Calculated properties

## P substituting for Si, plus added H, near the interface of the HfO2/SiO2 stack on Si0.75Ge0.25(001) strained to Si, 2.1 Å into the Si0.75Ge0.25 from interface 1, its upper (001) face against SiO2
r2SCAN meta-GGA results
remark: one site in one model; includes a wider rearrangement of the stack; not checked against measurements
H dissociation energy to an interstitial site 6.6 Å into Si0.75Ge0.25, EF at EV of Si0.75Ge0.25 (positive if bound): 1.61 eV
Eb (positive = bound) vs. H_i at 6.6 Å depth in Si0.75Ge0.25, EF = (EV + EC)/2 of Si0.75Ge0.25: 2.18 eV
E_bind(H) w.r.t. H_i 6.6 Å into Si0.75Ge0.25, positive if bound, EF at CBM(Si0.75Ge0.25): 1.93 eV